compound; system; method; remark; mean F-Zn ICOHP (added F bonded to 1 Ga and 1 Zn) [eV]; mean F-Zn bond order ICOBI (added F bonded to 1 Ga and 1 Zn); mean F-Ga ICOHP (added F bonded to 1 Ga and 1 Zn) [eV]; mean F-Ga bond order ICOBI (added F bonded to 1 Ga and 1 Zn)
initially clean amorphous InGaZnO₄ with 7.7 O atoms per nm² each replaced by 2 F; 1.16 nm² cell; r²SCAN+rVV10; "a rebuilt layer, which a real surface needn't reach; from a provisional projection; one patch of a glass that a learned potential made"; -1.23; 0.14; -5.69; 0.49